Simulation summary

Within r²SCAN, FeZn in Pmma is found to have an unscreened Drude plasma frequency ħω_p of 3.85 eV, a minimum principal-axis bare plasma energy ħω_p,min of 3.30 eV, an energy of the lowest-lying plasmon of 14.06 eV, an absorptance averaged over the solar spectrum in the opaque limit of 42 %, a fraction of daylight transmitted by a 10-nm-thick film of 20 % and a width of the hyperbolic frequency range of 0.00 eV.
NbNiCuZn in F-43m was studied in r²SCAN, where its unscreened Drude plasma frequency ħω_p equals 2.82 eV, its energy of the lowest-lying plasmon equals 15.44 eV, its interband transition threshold equals 0.32 eV, its absorptance averaged over the solar spectrum in the opaque limit equals 44 %, its fraction of daylight transmitted by a 10-nm-thick film equals 21 % and its average interband contribution to Im(ε) in the 800–2500 nm range equals 41.
Cu3Ga2 in C2/m was studied in r²SCAN, where its unscreened Drude plasma frequency ħω_p equals 8.31 eV, its minimum principal-axis bare plasma energy ħω_p,min equals 7.84 eV, its energy of the lowest-lying plasmon equals 15.57 eV, its −ε′/ε″ (633 nm) equals 0.95, its absorptance averaged over the solar spectrum in the opaque limit equals 23 % and its fraction of daylight transmitted by a 10-nm-thick film equals 22 %.
TiRh2Pt5 in Pbam was studied in r²SCAN, where its unscreened Drude plasma frequency ħω_p equals 3.75 eV, its minimum principal-axis bare plasma energy ħω_p,min equals 2.72 eV, its −ε′/ε″ (633 nm) equals 0.41, its absorptance averaged over the solar spectrum in the opaque limit equals 27 %, its fraction of daylight transmitted by a 10-nm-thick film equals 10 % and its width of the hyperbolic frequency range equals 0.00 eV.